Task: estimate the PBE0-D3(BJ)//ωB97X-D3(BJ) result for the dissociative attachment process e + Ge₂H₆ → GeH₃ + GeH₃⁻ in the gas phase (remark: not checked against measurements).
Answer: thermochemical threshold energy at 0 K 1.36 eV

Q: What does ωB97M-V//ωB97X-D3(BJ) give for the OH⁻ + GaCl(OH) fragmentation channel in DEA to gaseous GaCl(OH)₂ (remark: not checked against measurements)?
A: The thermochemical threshold energy at 0 K is 2.53 eV.

Task: estimate the r²SCAN-D4//ωB97X-D3(BJ) result for the gas-phase ion-pair formation e⁻ + MoCl3(OEt) → MoCl3⁻ + OEt⁺ (rearranged) + e⁻ (remark: not checked against measurements).
Answer: thermochemical threshold energy at 0 K 7.48 eV

Task: estimate the PBE0-D3(BJ)//ωB97X-D3(BJ) result for the gas-phase dissociative ionization e⁻ + SiMe3Br → SiMe3⁺ + Br + 2 e⁻ (remark: not checked against measurements).
Answer: thermochemical threshold energy at 0 K 10.49 eV